Simulation summary

Within transition-state theory on rev-vdW-DF2//r²SCAN+rVV10, the reaction N-MoCl4* + NH3 → N-MoCl3(NH2)* + HCl (co-reactant's ligand exchange; following N-H* + MoCl5 → N-MoCl4* + HCl; the grafted Mo is bonded to one N of the surface; one surface proton has also moved) on β-Si3N4(0001) bearing 6.0 NH2 groups and 6.0 NH groups per nm² (1.50 nm² slab cell) (remark: r2SCAN+rVV10 missed its lab check on barriers; the products lie above the transition state) is found to have a log10 of the surface reaction rate constant in s⁻¹, starting from the adsorbed state, at 300 °C of 3.4 and a log10 of the surface reaction rate constant in s⁻¹, starting from the adsorbed state, at 400 °C of 4.9. Within transition-state theory on ωB97M-V//r²SCAN+rVV10, the reaction C2H4(g) → C2H4* (addition to dangling bonds; one C atom bonds to each site) at the two atoms of one dimer (bare Ge and bare Ge) on 2×1-reconstructed Si(001), otherwise Cl-terminated (2.36 nm² slab cell) (remark: r2SCAN+rVV10 missed its lab check on barriers) is found to have a log10 of the surface reaction rate constant in s⁻¹, starting from the adsorbed state, at 800 °C of 10.1 and a log10 of the surface reaction rate constant in s⁻¹, starting from the adsorbed state, at 1000 °C of 10.4. Within transition-state theory on rev-vdW-DF2//r²SCAN+rVV10, the reaction O-H* + MoO2Cl2 → O-MoO2Cl* + HCl (first ligand exchange) on non-crystalline HfO2 with 6.7 surface OH per nm² (1.19 nm² slab cell) (remark: r2SCAN+rVV10 missed its lab check on barriers; one patch of a glass that a learned potential made; the products lie above the transition state; the saddle may be that of another motion) is found to have a log10 of the surface reaction rate constant in s⁻¹, starting from the adsorbed state, at 100 °C of 4.4, a log10 of the surface reaction rate constant in s⁻¹, starting from the adsorbed state, at 200 °C of 6.7, a log10 of the surface reaction rate constant in s⁻¹, starting from the adsorbed state, at 300 °C of 8.2 and a log10 of the surface reaction rate constant in s⁻¹, starting from the adsorbed state, at 400 °C of 9.2. The etch step *MoO2 + *Cl → MoO2Cl(g) (the Mo is an adatom, and takes Cl from the terrace) on Mo(110) with a terrace Cl coverage of 3.6 nm⁻² (lateral cell area of 1.12 nm²) was studied in transition-state theory on RPBE//r²SCAN+rVV10 (remark: not checked against measurements; a higher saddle may lie on the way; the products lie above the transition state), where its log10 of the rate constant for crossing the barrier (in s⁻¹) at 25 °C equals 7.3, its log10 of the rate constant for crossing the barrier (in s⁻¹) at 250 °C equals 9.6 and its log10 of the rate constant for crossing the barrier (in s⁻¹) at 600 °C equals 10.9. Within transition-state theory on rev-vdW-DF2//r²SCAN+rVV10, the reaction O-Zr(C5H5)(NMe2)2* → O-Zr(C5H5)(NMeCH2)* + HNMe2 (hydrogen transfer between ligands; following O-H* + ZrCp(NMe2)3 → O-Zr(C5H5)(NMe2)2* + HNMe2; the grafted Zr is bonded to one O of the surface) on α-cristobalite SiO2(101) terminated by 4.9 non-geminal single silanol groups per nm² (1.63 nm² slab cell) (remark: not checked against measurements) is found to have a log10 of the rate constant in s⁻¹ at 100 °C of -4.7, a log10 of the rate constant in s⁻¹ at 200 °C of -1.0, a log10 of the rate constant in s⁻¹ at 300 °C of 1.5 and a log10 of the rate constant in s⁻¹ at 400 °C of 3.2. The reaction SiH4(g) → SiH3* + H* (dissociative adsorption) at the two atoms of one dimer (bare Si and bare Si) on otherwise Cl-covered Si(001)-2×1 (2.36 nm² cell) was studied in transition-state theory on r²SCAN+rVV10 (remark: this method missed its lab check on barriers), where its log10 of the surface reaction rate constant in s⁻¹, starting from the adsorbed state, at 800 °C equals 11.3 and its log10 of the surface reaction rate constant in s⁻¹, starting from the adsorbed state, at 1000 °C equals 11.4. Within transition-state theory on ωB97M-V//r²SCAN+rVV10, the reaction C2H5* + H* → C2H6(g) (recombinative desorption) at two bonded surface atoms (Ga-C2H5 and N-H) on otherwise bare GaN(10-10) (1.32 nm² slab cell) (remark: r2SCAN+rVV10 missed its lab check on barriers) is found to have a log10 of the rate constant in s⁻¹ at 700 °C of 0.5, a log10 of the rate constant in s⁻¹ at 900 °C of 2.7 and a log10 of the rate constant in s⁻¹ at 1100 °C of 4.3. The etch step *OH + *OH → *O + H2O(g) (H2O forming from OH and a neighbouring OH; once the site has reacted with 2 HCl) on bare (0001) surface of α-Al2O3 (lateral cell area of 1.37 nm²) was studied in transition-state theory on RPBE//r²SCAN+rVV10 (remark: not checked against measurements; the initial surface may have a lower form; the products lie above the transition state), where its log10 of the rate constant for crossing the barrier (in s⁻¹) at 25 °C equals -5.3, its log10 of the rate constant for crossing the barrier (in s⁻¹) at 250 °C equals 2.9 and its log10 of the rate constant for crossing the barrier (in s⁻¹) at 600 °C equals 7.2. Within transition-state theory on ωB97M-V//r²SCAN+rVV10, the reaction H* + H* → H2(g) (recombinative desorption) at neighbouring atoms of two dimers in one row (Si-H and Si-H) on H-terminated Si(001)-(2×1) with a nearby top-layer Sb atom (one atom, nearest equivalent site not bonded to the reaction site) (no Sb–H bond, A = 2.36 nm²) (remark: r2SCAN+rVV10 missed its lab check on barriers) is found to have a log10 of the rate constant in s⁻¹ at 400 °C of -6.9, a log10 of the rate constant in s⁻¹ at 600 °C of -2.0, a log10 of the rate constant in s⁻¹ at 800 °C of 1.0 and a log10 of the rate constant in s⁻¹ at 1000 °C of 3.1. Within transition-state theory on rev-vdW-DF2//r²SCAN+rVV10, the reaction Hf(NMe2)3* → Hf(NMe2)2* + NMe2* (further dissociation; following Hf(NMe2)4 → Hf(NMe2)3* + NMe2*; the grafted Hf is bonded to one N of the surface) on TiN(100) clean surface (1.16 nm² slab cell) (remark: not checked against measurements; its electronic state is in doubt) is found to have a log10 of the rate constant in s⁻¹ at 100 °C of -9.5, a log10 of the rate constant in s⁻¹ at 200 °C of -4.7, a log10 of the rate constant in s⁻¹ at 300 °C of -1.6 and a log10 of the rate constant in s⁻¹ at 400 °C of 0.6. The reaction Br* + H* → HBr(g) (recombinative desorption) at an atom of a step's edge and a top atom bonded to it (Si-Br and C-H) on 4H-SiC(000-1) with single-bilayer steps and hydrogen passivation everywhere but the reaction site (2.62 nm² slab cell) was studied in transition-state theory on r²SCAN+rVV10 (remark: this method missed its lab check on barriers; the products lie above the transition state; the saddle may be that of another motion), where its log10 of the rate constant in s⁻¹ at 1100 °C equals 1.9, its log10 of the rate constant in s⁻¹ at 1350 °C equals 3.9 and its log10 of the rate constant in s⁻¹ at 1600 °C equals 5.4. Within transition-state theory on r²SCAN+rVV10, the etch step (*Ge)2(*GeH)GeH + H2O(g) + NH3(g) → (*Ge)2(*GeH)Ge(OH) + H2(g) + NH3(g) (H2O replacing H, with NH3 as the proton's relay) on H-terminated Ge(100)-(2×1) (one H per dimer atom) (periodic slab with a lateral area of 1.28 nm²) (remark: this method missed its lab check on barriers) is found to have a log10 k (k in s⁻¹, reaction from the adsorbed state, 25 °C) of -11.4, a log10 k (k in s⁻¹, reaction from the adsorbed state, 250 °C) of -2.1 and a log10 k (k in s⁻¹, reaction from the adsorbed state, 600 °C) of 2.8. Within transition-state theory on RPBE//r²SCAN+rVV10, the reaction O-H* + AlMe2(OiPr) → O-AlMe(OiPr)* + CH4 (first ligand exchange) on hydroxylated monoclinic-phase ZrO2 (001), bridging OH site density 7.5 per nm² (1.07 nm² slab cell) (remark: r2SCAN+rVV10 missed its lab check on barriers) is found to have a log10 of the surface reaction rate constant in s⁻¹, starting from the adsorbed state, at 100 °C of 5.7, a log10 of the surface reaction rate constant in s⁻¹, starting from the adsorbed state, at 200 °C of 7.2, a log10 of the surface reaction rate constant in s⁻¹, starting from the adsorbed state, at 300 °C of 8.2 and a log10 of the surface reaction rate constant in s⁻¹, starting from the adsorbed state, at 400 °C of 8.8. Within transition-state theory on rev-vdW-DF2//r²SCAN+rVV10, the reaction AsH3(g) → AsH2* + H* (dissociative adsorption; AsH2 goes to the Si atom and H to the Ge atom) at the two atoms of one dimer (bare Si and bare Ge) on clean Si0.75Ge0.25(001)-(2×1) at the in-plane lattice constant of Si (−1.0% strain) (2.36 nm² slab cell) (remark: r2SCAN+rVV10 missed its lab check on barriers; one random arrangement of the alloy) is found to have a log10 of the surface reaction rate constant in s⁻¹, starting from the adsorbed state, at 800 °C of 9.6 and a log10 of the surface reaction rate constant in s⁻¹, starting from the adsorbed state, at 1000 °C of 10.1. Within transition-state theory on HSE06-D3(BJ)//r²SCAN+rVV10, the reaction N-H* + Sn(NMe2)4 → N-Sn(NMe2)3* + HNMe2 (first ligand exchange) on AlN(10-10) with adsorbed NH2 (one per top Al) and H (one per top N) (0.93 nm² slab cell) (remark: r2SCAN+rVV10 missed its lab check on barriers; a higher saddle may lie on the way; a lower path may exist; crowded by its periodic images) is found to have a log10 of the surface reaction rate constant in s⁻¹, starting from the adsorbed state, at 100 °C of 0.9, a log10 of the surface reaction rate constant in s⁻¹, starting from the adsorbed state, at 200 °C of 3.4, a log10 of the surface reaction rate constant in s⁻¹, starting from the adsorbed state, at 300 °C of 5.0 and a log10 of the surface reaction rate constant in s⁻¹, starting from the adsorbed state, at 400 °C of 6.2. Within transition-state theory on HSE06-D3(BJ)//r²SCAN+rVV10, the reaction O-H* + Sn(OMe)4 → O-Sn(OMe)3* + MeOH (first ligand exchange) on hydroxylated wurtzite ZnO(0001) surface with a bridging OH density of 5.6 nm⁻² (1.08 nm² slab cell) (remark: r2SCAN+rVV10 missed its lab check on barriers; other bonds change too; the polar slab has an unscreened field; the products lie above the transition state) is found to have a log10 of the surface reaction rate constant in s⁻¹, starting from the adsorbed state, at 100 °C of 6.2, a log10 of the surface reaction rate constant in s⁻¹, starting from the adsorbed state, at 200 °C of 7.8, a log10 of the surface reaction rate constant in s⁻¹, starting from the adsorbed state, at 300 °C of 8.8 and a log10 of the surface reaction rate constant in s⁻¹, starting from the adsorbed state, at 400 °C of 9.6.